First-principles data

Au3Sn [Fm-3m]; LDA (remark: doubtful); mean Fermi velocity ⟨v<sub>F</sub>⟩: 11.01 10⁵ m/s
β-PtAl; r2SCAN; mean Fermi velocity ⟨v<sub>F</sub>⟩: 10.70 10⁵ m/s
PtCu<sub>3</sub> [Pm-3m, no. 221], under biaxial strain of +2% in the (110) plane; vdW-DF (remark: doubtful); mean Fermi velocity ⟨v<sub>F</sub>⟩: 6.074 10⁵ m/s
NbAu<sub>2</sub> [P6/mmm, no. 191], -4.5% (11-20) biaxial strain, out-of-plane dimension fixed; r2SCAN (remark: doubtful); mean Fermi velocity ⟨v<sub>F</sub>⟩: 6.490 10⁵ m/s
YGa<sub>3</sub> [Pm-3m, no. 221], -3% (001) biaxial strain, out-of-plane dimension fixed; LDA (remark: doubtful); mean Fermi velocity ⟨v<sub>F</sub>⟩: 7.132 10⁵ m/s
EuAu [Cmcm]; r2SCAN; mean Fermi velocity ⟨v<sub>F</sub>⟩: 2.639 10⁵ m/s; near-E<sub>F</sub> spin polarization: 56.27 %; maximum local spin moment: 6.557 μB
Au<sub>2</sub>AgSn [R3m, no. 160]; rev-vdW-DF2 (remark: doubtful); mean Fermi velocity ⟨v<sub>F</sub>⟩: 9.854 10⁵ m/s
MnPd [P4/mmm], at 12 GPa; PBEsol (remark: not the ground state); mean Fermi velocity ⟨v<sub>F</sub>⟩: 5.046 10⁵ m/s; near-E<sub>F</sub> spin polarization: -46.67 %; maximum local spin moment: 3.633 μB [measured: MnPd (CuAuI type, P4/mmm) at ambient pressure: ordered moment = 4.4 μB (for Mn, 298 K, neutron diffraction)]